Computed values

| Compound | Case | Method | Remark | Result |
|---|---|---|---|---|
| Si(100)-2×1 with the dangling bond of every dimer atom saturated by one F | etch step (*Si)2(*SiF)SnF + HF(g) → (*Si)(*SiF)SnF2 + *SiH (HF breaking the Sn-Si back bond; Sn in place of the reacting Si atom), 1.18 nm² surface cell | transition-state theory on RPBE//r2SCAN+rVV10 | r2SCAN+rVV10 missed its lab check on barriers | log10 of the reaction rate per free site in s⁻¹ from the gas phase at 1 Torr and 25 °C -18.5; log10 of the reaction rate per free site in s⁻¹ from the gas phase at 1 Torr and 250 °C -9.3; log10 of the reaction rate per free site in s⁻¹ from the gas phase at 1 Torr and 600 °C -4.3; log10 of the forward rate constant (s⁻¹) at 25 °C, starting from the adsorbed reactant -10.8 |
| amorphous SiO2 functionalized with Si-CH3 at 4.1 groups per nm² | etch step (*O)2Si(CH3)2 + HCl(g) → (*O)SiCl(CH3)2 + *OH (HCl breaking the Si-O back bond), fourfold-coordinated Si, initially 1.64/1.65 Å from its O neighbors and 1.84/1.85 Å from its C neighbors, 1.65 Å bond dissociates, 1.45 nm² simulation cell | transition-state theory on HSE06-D3(BJ)//r2SCAN+rVV10 with a CCSD(T) cluster correction | r2SCAN+rVV10 missed its lab check on barriers; may include the release of crowding strain; one patch of a glass that a learned potential made; one site of one small amorphous model | log10 of the reaction rate per free site in s⁻¹ from the gas phase at 1 Torr and 25 °C -20.7; log10 of the reaction rate per free site in s⁻¹ from the gas phase at 1 Torr and 250 °C -10.8; log10 of the reaction rate per free site in s⁻¹ from the gas phase at 1 Torr and 600 °C -5.4; log10 of the forward rate constant (s⁻¹) at 25 °C, starting from the adsorbed reactant -15.8; log10 of the forward rate constant (s⁻¹) at 250 °C, starting from the adsorbed reactant -4.1; log10 of the forward rate constant (s⁻¹) at 600 °C, starting from the adsorbed reactant 2.1 |
| Si0.5Ge0.5(100) (2×1) reconstruction with one H on each atom of the dimers | etch step (*Ge)2(*SiH)Ge(OH) + H2O(g) → (*Ge)2Ge(OH)2 + *SiH2 (H2O breaking the Ge-Si dimer bond), 1.22 nm² surface cell | transition-state theory on rev-vdW-DF2//r2SCAN+rVV10 | r2SCAN+rVV10 missed its lab check on barriers; one random arrangement of the alloy | log10 of the reaction rate per free site (s⁻¹) from the gas at 1 Torr and 25 °C -13.0; log10 of the reaction rate per free site (s⁻¹) from the gas at 1 Torr and 250 °C -6.4; log10 of the reaction rate per free site (s⁻¹) from the gas at 1 Torr and 600 °C -2.8; base-10 logarithm of the forward rate constant in s⁻¹ at 25 °C, with the adsorbed state as the initial state -9.7; base-10 logarithm of the forward rate constant in s⁻¹ at 250 °C, with the adsorbed state as the initial state -0.3; base-10 logarithm of the forward rate constant in s⁻¹ at 600 °C, with the adsorbed state as the initial state 4.6 |